Calculated properties

crystal, symmetry, system, functional, net spin moment [μB per atom]
BaFe2Si2, I4/mmm, "(101) surface, 15.2 Å film", SOGGA, 0.48
tetragonal Ti5CrRh4(1 1 0) surface, No. 123, 8.4-Å-thick slab, DFT-PBEsol, 0.14
MnSbTe, P21/c, -, DFT-PBEsol, 0.48
rhombohedral La2MnGaO6, No. 148, -, v2-sregTM, 0.40